r2SCAN+U gives Cl<sub>2</sub>Co<sub>2</sub>O<sub>4</sub>Sr<sub>3</sub> (space group I4/mmm, #139) an average on-site force constant of Sr of 108 N/m, an average on-site force constant of Co of 179 N/m, an average on-site force constant of O of 134 N/m and an average on-site force constant of Cl of 53 N/m.
GW (G₀W₀@r2SCAN) gives AgZn2GaO4 (space group I-42m) a theoretical energy gap of 2.09 eV.
r2SCAN gives La2CoIr (space group Amm2) an average cobalt spin moment with its induced spin polarisation included of 0.88 μB.
HSE06 gives the point defect C<sub>N</sub> in a-Si<sub>4</sub>N<sub>2</sub>O<sub>5</sub> (mean over sites) (remark: this method missed its lab check in oxides; a learned potential made the glass; HSE06 spreads holes too much in silica; only 3 of 6 sites gave a value; often inside a band) an ε<sub>vert</sub>(0→+1) − E<sub>VBM</sub> of -0.65 eV and a vertical charge transition level below the CBM, charge 0 to +1 of 6.22 eV.